Computed values

[r²SCAN] ZnInGeAs3 [C2221, No. 20]: shear modulus μ = 37 GPa, E = 93 GPa
[r²SCAN] Ru4BeSi3 [I4/mmm, No. 139]: shear modulus μ = 138 GPa, E = 355 GPa
[r²SCAN] Eu3Ti2O5 [Immm]: shear modulus μ = 75 GPa, E = 187 GPa
[r²SCAN] MgSO4 [Cmcm]: shear modulus μ = 56 GPa, E = 134 GPa